DFT results

Compound & Functional & Remark & Bond length r(Ru–Cl) (reactant 1, reacting bond) [Å] & BO_Mayer(Ru–Cl) of the reacting bond in reactant 1 & Hirshfeld charge of Ru in the first reactant [e] \\
\hline
gas-phase abstraction from RuCl4 by CH3 to form RuCl3 and CH3Cl & ωB97X-D3(BJ) & a ground state's spin is unsure & 2.16 & 1.10 & 0.51 \\